DFT results

formula & case & method & remark & result \\
\hline
amorphous In-Zn-O with In:Zn = 1:2 & O atom (bonded to 2 In and 2 Zn; 3.29 Å from the defect) at an O vacancy with one H 2.6 Å away (charge -1; as H on metal; the missing O was bonded to 2 In and 1 Zn; the metals nearest to the vacant site are Zn at 1.7 Å, In at 1.7 Å, In at 1.9 Å, In at 3.2 Å and Zn at 3.7 Å) & HSE06 on r2SCAN geometries & such values missed their lab check; a learned potential made the glass; metals trap two of the electrons, and in HSE06 such forms are almost never as stable as charge +1 & ¹⁷O C_Q 1.36 MHz \\
amorphous In-Zn-O with In:Zn = 1:5 & O atom (bonded to 1 In and 2 Zn; 3.12 Å from the defect) at an O vacancy holding one H (charge +1; as H on metal; the missing O was bonded to 1 In and 3 Zn; nearest metals In at 2.0 Å, Zn at 2.1 Å, Zn at 2.3 Å, Zn at 3.1 Å and Zn at 3.2 Å) & r²SCAN & such values missed their lab check; a learned potential made the glass & ¹⁷O C_Q 4.12 MHz; electric field gradient asymmetry parameter 0.55 \\
amorphous InGaZnO4 cooled from the melt at 270 K/ps & O atom (bonded to 1 In, 1 Ga and 1 Zn; 2.16 Å from the defect) at an O vacancy with one H 2.1 Å away (charge -1; as H on metal; the missing O was bonded to 1 Ga and 3 Zn; the metals nearest to the vacant site are Ga at 1.7 Å, Zn at 1.8 Å, Zn at 2.0 Å, Zn at 2.6 Å and Zn at 2.7 Å) & r²SCAN & such values missed their lab check; a learned potential made the glass; it may ionize in a larger cell; metals trap two of the electrons, and in HSE06 such forms are almost never as stable as charge +1; includes a lasting rearrangement of the glass & ¹⁷O C_Q 5.49 MHz; electric field gradient asymmetry parameter 0.70 \\
amorphous In-Ga-O with In:Ga = 1:2 & O atom (bonded to 2 In and 1 Ga; 3.36 Å from the defect) at an O vacancy (charge +2; the missing O was bonded to 2 Ga; nearest metals Ga at 2.2 Å, Ga at 2.7 Å, Ga at 2.9 Å, In at 3.4 Å and In at 3.5 Å) & r²SCAN & such values missed their lab check; a learned potential made the glass & ¹⁷O C_Q 5.27 MHz; electric field gradient asymmetry parameter 0.36 \\
amorphous In-Ga-O with In:Ga = 1:5 & O atom (of a hydroxyl; neighbours Ga at 1.95 Å (which has 5 O), Ga at 2.18 Å (5 O); H at 0.965 Å; 0.97 Å from the defect) at interstitial H (charge -1; as a hydroxyl; nearest metals Ga at 2.6 Å, Ga at 2.7 Å, Ga at 2.8 Å, Ga at 2.9 Å and Ga at 3.0 Å) & r²SCAN & such values missed their lab check; a learned potential made the glass; metals trap two of the electrons, and in HSE06 such forms are almost never as stable as charge +1; includes a lasting rearrangement of the glass & ¹⁷O C_Q -7.00 MHz; electric field gradient asymmetry parameter 0.35 \\
a-In–Ga–Zn–O with cation ratio In:Ga:Zn = 5:1:6 & O atom (bonded to 1 Ga and 2 Zn; 2.77 Å from the defect) at an O vacancy with one H 2.6 Å away (charge -1; as H on metal; the missing O was bonded to 2 In and 2 Zn; the metals nearest to the vacant site are In at 1.6 Å, In at 1.9 Å, Zn at 2.6 Å, Zn at 2.7 Å and Zn at 2.9 Å) & HSE06 on r2SCAN geometries & such values missed their lab check; a learned potential made the glass; it may ionize in a larger cell; metals trap two of the electrons, and in HSE06 such forms are almost never as stable as charge +1 & ¹⁷O C_Q 3.78 MHz \\
amorphous Ga-Zn-O with Ga:Zn = 1:1 & O atom (bonded to 2 Ga and 1 Zn; 3.84 Å from the defect) at interstitial H (charge -1; as H on metal; nearest metals Zn at 1.7 Å, Zn at 1.8 Å, Ga at 3.0 Å, Ga at 3.1 Å and Ga at 3.1 Å) & r²SCAN & such values missed their lab check; a learned potential made the glass; usually not the lowest form at this charge & ¹⁷O C_Q 4.84 MHz; electric field gradient asymmetry parameter 0.53 \\
a-In–Ga–Zn–O with cation ratio In:Ga:Zn = 5:1:3 & O atom (bonded to 3 In and 1 Zn; 2.75 Å from the defect) (the lower in coupling of 2 such) at an O vacancy with one H 2.5 Å away (charge -1; as H on metal; the missing O was bonded to 2 In, 1 Ga and 1 Zn; the metals nearest to the vacant site are In at 1.8 Å, In at 1.9 Å, In at 2.7 Å, In at 3.3 Å and Ga at 3.6 Å) & r²SCAN & such values missed their lab check; a learned potential made the glass; it may ionize in a larger cell; metals trap two of the electrons, and in HSE06 such forms are almost never as stable as charge +1 & ¹⁷O C_Q 0.67 MHz; electric field gradient asymmetry parameter 0.83 \\
amorphous Ga-Zn-O with Ga:Zn = 1:2 & O atom (bonded to 4 Zn; 3.94 Å from the defect) at an O vacancy (charge +2; the missing O was bonded to 1 Ga and 3 Zn; nearest metals Zn at 2.3 Å, Zn at 2.4 Å, Zn at 2.7 Å, Ga at 3.0 Å and Ga at 3.5 Å) & r²SCAN & such values missed their lab check; a learned potential made the glass & ¹⁷O C_Q -1.41 MHz; electric field gradient asymmetry parameter 0.40 \\
amorphous In-Ga oxide (In:Ga = 1:1) & O atom (bonded to 1 In and 2 Ga; 3.07 Å from the defect) at interstitial H (charge -1; as H on metal; nearest metals In at 1.7 Å, Ga at 2.7 Å, In at 2.8 Å, Ga at 2.8 Å and Ga at 3.4 Å) & r²SCAN & such values missed their lab check; a learned potential made the glass; usually not the lowest form at this charge & ¹⁷O C_Q 5.52 MHz; electric field gradient asymmetry parameter 0.40 \\
a-In–Ga–Zn–O with cation ratio In:Ga:Zn = 1:1:4 & O atom (bonded to 2 In and 2 Zn; 3.97 Å from the defect) at interstitial H (charge -1; as a hydroxyl; nearest metals Zn at 2.5 Å, Zn at 2.7 Å, Zn at 2.8 Å, Zn at 2.8 Å and Ga at 3.0 Å) & HSE06 on r2SCAN geometries & such values missed their lab check; a learned potential made the glass; metals trap two of the electrons, and in HSE06 such forms are almost never as stable as charge +1; the sign means little, as η is near 1 & ¹⁷O C_Q 3.64 MHz \\
a-In–Ga–Zn–O with cation ratio In:Ga:Zn = 3:1:2 & O atom (of a hydroxyl; neighbours In at 2.25 Å (which has 5 O), In at 2.27 Å (5 O), In at 2.51 Å (7 O); H at 0.979 Å; 0.98 Å from the defect) at interstitial H (charge +1; as a hydroxyl; nearest metals Zn at 2.5 Å, In at 2.5 Å, In at 2.8 Å, In at 2.9 Å and Ga at 2.9 Å) & HSE06 on r2SCAN geometries & such values missed their lab check; a learned potential made the glass & ¹⁷O C_Q -5.38 MHz; electric field gradient asymmetry parameter 0.28 \\
amorphous In-Ga-Zn oxide (In:Ga:Zn = 2:1:2) & O atom (bonded to 2 In, 1 Ga and 1 Zn; to 1 In, 1 Ga and 1 Zn without the defect; 3.74 Å from the defect) at an O vacancy (charge +2; the missing O was bonded to 2 In, 1 Ga and 1 Zn; nearest metals Ga at 1.6 Å, Zn at 2.1 Å, In at 2.6 Å, In at 2.8 Å and Zn at 3.4 Å) & HSE06 on r2SCAN geometries & such values missed their lab check; a learned potential made the glass & ¹⁷O C_Q 3.02 MHz \\
amorphous In-Zn oxide (In:Zn = 1:1) & O atom (bonded to 3 In and 1 Zn; 3.27 Å from the defect) at an O vacancy with one H 3.4 Å away (charge -1; as H on metal; the missing O was bonded to 3 In and 1 Zn; the metals nearest to the vacant site are Zn at 1.6 Å, In at 1.9 Å, In at 1.9 Å, In at 2.8 Å and In at 3.4 Å) & HSE06 on r2SCAN geometries & such values missed their lab check; a learned potential made the glass; it may ionize in a larger cell; metals trap two of the electrons, and in HSE06 such forms are almost never as stable as charge +1 & ¹⁷O C_Q 3.08 MHz \\
amorphous In-Ga-Zn oxide (In:Ga:Zn = 1:2:1) & O atom (bonded to 1 In and 2 Ga; 3.63 Å from the defect) at interstitial H (charge +1; as a hydroxyl; nearest metals Ga at 2.3 Å, Ga at 2.6 Å, In at 2.7 Å, Ga at 2.8 Å and In at 3.0 Å) & HSE06 on r2SCAN geometries & such values missed their lab check; a learned potential made the glass & ¹⁷O C_Q 5.80 MHz \\
a-In–Ga–Zn–O with cation ratio In:Ga:Zn = 3:2:1 & O atom (bonded to 3 In and 1 Zn at 2.08 to 2.24 Å), quenched sample no. 4, free of defects & LAK on r2SCAN geometries & such values missed their lab check; a learned potential made the glass & ¹⁷O C_Q 3.25 MHz \\
amorphous In-Zn-O with In:Zn = 1:3 & O atom (bonded to 2 In and 2 Zn; 3.82 Å from the defect) at an O vacancy holding one H (charge -1; as H on metal; the missing O was bonded to 1 In and 3 Zn; nearest metals Zn at 1.5 Å, Zn at 1.9 Å, In at 2.2 Å, Zn at 2.7 Å and Zn at 2.9 Å) & HSE06 on r2SCAN geometries & such values missed their lab check; a learned potential made the glass; it may ionize in a larger cell; metals trap two of the electrons, and in HSE06 such forms are almost never as stable as charge +1 & ¹⁷O C_Q 1.60 MHz \\
a-In–Ga–Zn–O with cation ratio In:Ga:Zn = 3:1:1 & O atom (bonded to 1 In, 1 Ga and 1 Zn at 1.82 to 2.04 Å), quenched sample no. 5, free of defects & LAK on r2SCAN geometries & such values missed their lab check; a learned potential made the glass & ¹⁷O C_Q 4.60 MHz \\
a-In–Ga–Zn–O with cation ratio In:Ga:Zn = 1:4:1 & O atom (bonded to 3 Ga; 2.83 Å from the defect) at interstitial H (charge -1; as H on metal; nearest metals Ga at 1.6 Å, Ga at 2.1 Å, In at 3.1 Å, Ga at 3.3 Å and Ga at 3.4 Å) & HSE06 on r2SCAN geometries & such values missed their lab check; a learned potential made the glass; usually not the lowest form at this charge; includes a lasting rearrangement of the glass & ¹⁷O C_Q 4.99 MHz \\
amorphous In-Ga-Zn oxide (In:Ga:Zn = 1:3:2) & O atom (bonded to 1 In and 2 Ga; 3.38 Å from the defect) at an O vacancy (charge +2; the missing O was bonded to 2 Ga; nearest metals Ga at 1.6 Å, Ga at 2.7 Å, Zn at 2.8 Å, Ga at 3.1 Å and In at 3.5 Å) & r²SCAN & such values missed their lab check; a learned potential made the glass; includes a lasting rearrangement of the glass & ¹⁷O C_Q 5.51 MHz; electric field gradient asymmetry parameter 0.55 \\
amorphous Ga-Zn-O with Ga:Zn = 5:1 & O atom (bonded to 2 Ga and 1 Zn at 1.83 to 1.97 Å) (the lower in coupling of 2 such), quenched sample no. 7, free of defects & r2SCAN with semicore states & such values missed their lab check; a learned potential made the glass & ¹⁷O C_Q 5.41 MHz \\
In2O3 in the amorphous phase & O atom (bonded to 3 In at 2.06 to 2.13 Å), quenched sample no. 7, free of defects & LAK on r2SCAN geometries & such values missed their lab check; a learned potential made the glass & ¹⁷O C_Q 1.81 MHz \\
amorphous In-Ga-O with In:Ga = 2:1 & O atom (bonded to 4 In; 3.10 Å from the defect) at an O vacancy holding one H (charge +1; as H on metal; the missing O was bonded to 4 In; nearest metals In at 2.0 Å, In at 2.2 Å, In at 2.3 Å, In at 2.6 Å and In at 3.6 Å) & HSE06 on r2SCAN geometries & such values missed their lab check; a learned potential made the glass & ¹⁷O C_Q 2.41 MHz \\
amorphous In-Ga-Zn oxide (In:Ga:Zn = 2:1:1) & O atom (bonded to 4 In; 3.75 Å from the defect) at interstitial H (charge -1; as a hydroxyl; nearest metals Zn at 2.6 Å, In at 2.7 Å, In at 3.0 Å, In at 3.1 Å and In at 3.1 Å) & LAK on r2SCAN geometries & such values missed their lab check; a learned potential made the glass; metals trap two of the electrons, and in HSE06 such forms are almost never as stable as charge +1; includes a lasting rearrangement of the glass & ¹⁷O C_Q 1.23 MHz \\
a-In–Ga–Zn–O with cation ratio In:Ga:Zn = 4:2:3 & O atom (bonded to 2 In, 1 Ga and 1 Zn; 3.08 Å from the defect) at an O vacancy with one H 2.2 Å away (charge -1; as H on metal; the missing O was bonded to 1 In, 1 Ga and 2 Zn; the metals nearest to the vacant site are Zn at 1.4 Å, Ga at 1.5 Å, Zn at 2.0 Å, In at 2.4 Å and Zn at 3.4 Å) & LAK on r2SCAN geometries & such values missed their lab check; a learned potential made the glass; it may ionize in a larger cell; metals trap two of the electrons, and in HSE06 such forms are almost never as stable as charge +1 & ¹⁷O C_Q -1.97 MHz \\
a-In–Ga–Zn–O with cation ratio In:Ga:Zn = 1:3:6 & O atom (bonded to 1 In, 1 Ga and 1 Zn; 2.86 Å from the defect) at an O vacancy with one H 3.6 Å away (charge -1; as H on metal; the missing O was bonded to 4 Zn; the metals nearest to the vacant site are Zn at 1.6 Å, In at 1.6 Å, Zn at 1.9 Å, Zn at 3.3 Å and Zn at 3.5 Å) & r²SCAN & such values missed their lab check; a learned potential made the glass; metals trap two of the electrons, and in HSE06 such forms are almost never as stable as charge +1 & ¹⁷O C_Q 4.72 MHz; electric field gradient asymmetry parameter 0.48 \\
amorphous Ga-Zn-O with Ga:Zn = 1:5 & O atom (bonded to 4 Zn; 3.87 Å from the defect) at an O vacancy with one H 2.3 Å away (charge -1; as H on metal; the missing O was bonded to 2 Ga and 1 Zn; the metals nearest to the vacant site are Ga at 1.6 Å, Ga at 1.8 Å, Zn at 2.5 Å, Zn at 2.9 Å and Zn at 3.3 Å) & LAK on r2SCAN geometries & such values missed their lab check; a learned potential made the glass; metals trap two of the electrons, and in HSE06 such forms are almost never as stable as charge +1 & ¹⁷O C_Q -1.41 MHz \\
amorphous In-Ga-O with In:Ga = 3:1 & O atom (bonded to 2 In and 1 Ga; 3.73 Å from the defect) at two interstitial H from a split H2 (charge 0; as one H on metal and a hydroxyl; the metals nearest to either H are In at 1.9 Å, In at 2.4 Å, Ga at 2.4 Å, In at 2.5 Å and In at 2.9 Å) & LAK on r2SCAN geometries & such values missed their lab check; a learned potential made the glass & ¹⁷O C_Q 4.14 MHz \\
amorphous Ga-Zn-O with Ga:Zn = 2:1 & O atom (bonded to 1 Ga and 2 Zn; 3.95 Å from the defect) at interstitial H (charge +1; as a hydroxyl; nearest metals Ga at 2.3 Å, Zn at 2.6 Å, Zn at 2.6 Å, Ga at 3.1 Å and Zn at 3.1 Å) & LAK on r2SCAN geometries & such values missed their lab check; a learned potential made the glass & ¹⁷O C_Q 5.72 MHz \\
Ga2O3 in the amorphous phase & O atom (bonded to 3 Ga at 1.84 to 1.90 Å) (the higher in coupling of 2 such), quenched sample no. 6, free of defects & r2SCAN with semicore states & such values missed their lab check; a learned potential made the glass & ¹⁷O C_Q 5.25 MHz \\
a-In–Ga–Zn–O with cation ratio In:Ga:Zn = 1:1:2 & O atom (bonded to 2 In and 1 Ga; 3.78 Å from the defect) at an O vacancy holding two H (charge 0; as two H on metals; the missing O was bonded to 2 In and 2 Zn; nearest metals Zn at 1.8 Å, In at 2.2 Å, In at 2.4 Å, Zn at 2.6 Å and Ga at 3.3 Å) & LAK on r2SCAN geometries & such values missed their lab check; a learned potential made the glass; the sign means little, as η is near 1 & ¹⁷O C_Q 3.75 MHz \\
amorphous In-Ga-Zn oxide (In:Ga:Zn = 2:3:1) & O atom (bonded to 2 In, 1 Ga and 1 Zn; 3.34 Å from the defect) at an O vacancy (charge +2; the missing O was bonded to 1 In, 2 Ga and 1 Zn; nearest metals In at 2.0 Å, Ga at 2.0 Å, Zn at 2.2 Å, Ga at 2.4 Å and Ga at 3.4 Å) & LAK on r2SCAN geometries & such values missed their lab check; a learned potential made the glass; includes a lasting rearrangement of the glass & ¹⁷O C_Q 4.47 MHz \\